formula & case & functional & remark & quadrupole coupling C_Q of ¹⁷O [MHz] \\
\hline
a-In–Ga–Zn–O with cation ratio In:Ga:Zn = 1:4:1 & O atom (bonded to 1 In and 2 Ga; 3.62 Å from the defect) at interstitial H (charge -1; as H on metal; nearest metals Zn at 1.8 Å, In at 1.9 Å, Ga at 2.9 Å, Zn at 2.9 Å and In at 3.1 Å) & HSE06 on r2SCAN geometries & such values missed their lab check; a learned potential made the glass; usually not the lowest form at this charge & 4.82 \\